Calculated properties

GGA-PBEsol gives LiSc2NbO6 [No. 146] a median energy of optical excitations of 7.575 eV.
HSE06+BSE predicts that CsCl-type strontium telluride (pressure: 2 GPa) has a median energy of optical excitations of 4.375 eV.